Computed values

LiAc₂USe₆ (lithium actinium uranium selenide) in R3 by r2SCAN+rVV10 -> E_f -1.83 eV per atom
La₂CuZnAl₆ intermetallic in P4mm by r2SCAN meta-GGA -> E_f -0.50 eV per atom
C₁₀H₁₀N₈Ni in P1̄ by r2SCAN+rVV10 -> E_f 0.09 eV per atom
Ba₄Au₉Al₁₃ intermetallic in P6̄m2 by r2SCAN meta-GGA -> E_f -0.59 eV per atom
Rb2PaSnSe4 in P2/m by r2SCAN+rVV10 -> E_f -1.32 eV per atom
Y₇Zn₂Te₂ (yttrium zinc telluride) in Imm2 by r2SCAN meta-GGA -> E_f -0.73 eV per atom
Hf₃NiAu₂Zn₃ intermetallic in P6̄2m by r2SCAN meta-GGA -> E_f -0.43 eV per atom
ZrPtCuSi₂ (zirconium platinum copper silicide) in I4̄m2 by r2SCAN meta-GGA -> E_f -0.78 eV per atom
Ag2TcBr6 in R-3 by r2SCAN+rVV10 -> E_f -0.52 eV per atom
YCrW₂O₈ (yttrium chromium tungsten oxide) in P2/c by r2SCAN+U -> E_f -2.54 eV per atom
BaAg₄Cu₃F₁₂ (barium silver copper fluoride) in Im3̄ by r2SCAN+U -> E_f -1.86 eV per atom
Rb2TlInCl6 in P21/c by r2SCAN+rVV10 -> E_f -1.79 eV per atom
CaRu₄B₄ (calcium ruthenium boride) in P4₂/n by r2SCAN meta-GGA -> E_f -0.41 eV per atom
CoIrSb₆ (cobalt iridium antimonide) in C2/m by r2SCAN meta-GGA -> E_f -0.27 eV per atom
Ba₂SrLaO₄ (barium strontium lanthanum oxide) in P2/m by r2SCAN meta-GGA -> E_f -2.90 eV per atom
V₆CuAl₅ intermetallic in Immm by r2SCAN meta-GGA -> E_f -0.32 eV per atom